Zr (P63/mmc), Au migration by the vacancy mechanism, on Zr's site, paired with a vacancy of Zr by r2SCAN → magnetic moment of Au (in the lowest state) 0.01 μB, relaxation volume (in the lowest state) -19.9 Å³, shortest Au-Zr distance (in the lowest state) 3.06 Å